DFT results

| formula | space group | system | method | remark | ¹⁷⁷Hf A-tensor eigenvalue of smallest magnitude [MHz] | intermediate-magnitude principal value of the ¹⁷⁷Hf hyperfine tensor [MHz] | principal component of A(¹⁷⁷Hf) with the largest absolute value [MHz] |
|---|---|---|---|---|---|---|---|
| monoclinic hafnia | - | niobium–carbon complex (Nb$_{Hf}$–C$_{O}$), charge 0, spin 1/2, on the O site with 4 Hf at a mean 2.20 Å, about C1 symmetry, nucleus: Hf with 6 O at 2.03 to 2.28 Å and 1 C at 2.26 Å, 2.26 Å from the atom with the most spin | DFT-HSE06 | hardly checked against measurements for such a metal; this charge is never the stable one; the isotropic part lacks core polarization | 24.1 | 26.0 | 38.4 |
| beta-gallium(III) oxide | No. 12 | zinc–hafnium complex (Zn$_{Ga}$–Hf$_{Ga}$), charge +1, spin 1/2, on the Ga site with 4 O at a mean 1.84 Å and the Ga site with 6 O at a mean 2.00 Å, about C1 symmetry, nucleus: Hf with 6 O at 1.97 to 2.18 Å, part of the defect, 4.7 Å from the atom with the most spin | DFT-HSE06 | the isotropic part lacks core polarization | -0.05 | -0.06 | 0.17 |
| HZO | No. 7 | strontium–fluorine complex (Sr$_{Hf}$–F$_{O}$), polar orthorhombic phase, Hf and Zr in alternate (001) planes, charge 0, spin 1/2, on the O site with 2 Hf and 1 Zr at a mean 2.11 Å, about C1 symmetry, nucleus: Hf with 7 O at 2.01 to 2.25 Å, 2.19 Å from the atom with the most spin | DFT-HSE06 | this charge is never the stable one; the defect's images may have set the spin's place; the isotropic part lacks core polarization | -22.7 | -24.1 | -25.7 |